DFT (r2SCAN) run on KAcTeSe (R3m, No. 160) finished: bandgap (r2SCAN, SOC not included) = 2.35 eV